[r²SCAN] ordered Co₅Mo₀.₅W₀.₅Si₄ (I4/mmm, tetragonal) (remark: doubtful): formation energy per atom = -0.31 eV per atom
[r2SCAN+SOC] Y₅ScAl₄ (P4/mmm, tetragonal) (remark: doubtful: it includes the strain energy of another functional's geometry): formation energy per atom = -0.36 eV per atom
[HSE06] Ga5Al3N7P (P3m1) (remark: doubtful: it includes the strain energy of another functional's geometry): formation energy per atom = -0.74 eV per atom
[mBEEF] KTl₂Br₃ (Immm, orthorhombic) (remark: doubtful: it includes the strain energy of another functional's geometry): formation energy per atom = -1.38 eV per atom
[r2SCAN+D3(BJ)] ordered TaWSe₃.₅Te₀.₅ (Pm, monoclinic): formation energy per atom = -0.69 eV per atom
[SevenNet-l3i5 (machine-learned potential)] LiSrHTa₂O₇ (Ama2, orthorhombic): formation energy per atom = -2.65 eV per atom
[rev-vdW-DF2] ZrCoSi (Pnma) (remark: doubtful: it includes the strain energy of another functional's geometry): formation energy per atom = -0.88 eV per atom
[PBEsol] Ti₃Co₃RuAl (C222₁, orthorhombic): formation energy per atom = -0.57 eV per atom
[MACE-MPA-0 (machine-learned potential)] Hf2ZrTi3Sn3 (Amm2): formation energy per atom = -0.37 eV per atom
[PBEsol] ZrNbSe₃Te (Pm, monoclinic) (remark: doubtful: it includes the strain energy of another functional's geometry): formation energy per atom = -0.95 eV per atom
[LDA] ordered YSb₂O₄Br₀.₅Cl₀.₅ (I4/mmm, tetragonal): formation energy per atom = -2.47 eV per atom
[TM] CoZnSn (Ama2, orthorhombic) (remark: doubtful: it includes the strain energy of another functional's geometry): formation energy per atom = -0.07 eV per atom